First-principles data

Cu3Au-type Ag$_{3}$Au | EAM (force field) | K$_{0}$: 113 GPa
indium(III) nitride, (11$\bar{2}$0) slab, 7.2 Å film | r²SCAN0 | ionization energy: 6.4 eV
HfTiN [Cmmm], (010) slab, 14.9 Å film | r²SCAN | work function Φ: 3.6 eV
CaCuO2 [P4/mmm], neutral Ca vacancy, 32-atom cell | GGA-PBEsol | average outward movement of the atoms coordinating the defect site: 0.137 Å | maximum host-atom displacement: 0.139 Å